{"formula": "In2NSb", "sg": "No. 26", "xc": "GGA-PBEsol", "volume per atom [Å^3/atom]": 23}
{"formula": "Sr2PdAuZn2", "sg": "Pmc21", "xc": "PET-OMat-S (machine-learned potential)", "volume per atom [Å^3/atom]": 24}